PtNiSi2(1 1 0) slab (space group P4mm), 9.2 Å film by DFT (PBE) (remark: doubtful: it includes the strain energy of another functional's geometry) => specific surface energy 0.67 J/m²
tetragonal GeS2(1 1 0) slab (space group I-42d), 9.8 Å film by PBEsol+D3(BJ) => IP 6.62 eV
TaW2MoS8 (space group P3m1), neutral W vacancy (VW) (site 2 of 2), 36-atom cell, from the pure elements by PBE+D3(BJ) => defect formation energy 6.01 eV
Li8ZrO6 (space group R-3) by DFT (PBEsol) => a-axis lattice constant 5.458 Å, lattice parameter c 15.42 Å